Simulation summary

Q: What does r²SCAN with semicore states give for an O atom (bonded to 4 In at 2.09 to 2.45 Å) in amorphous InGaZnO4 of low density (5.53 g/cm³) (defect-free, quenched sample 2) (remark: such values missed their lab check; a learned potential made the glass)?
A: The ¹⁷O quadrupolar coupling constant C_Q is -2.92 MHz.